Calculated properties

At the r2SCAN+rVV10 level, the (0001) surface of LiBaSb [P63/mmc] shows a γ_surf of 0.78 J/m2.
At the r²SCAN level, the (0001) surface of Ba2Sr2Pd11Cd2 [R-3m] shows a γ_surf of 0.30 J/m2.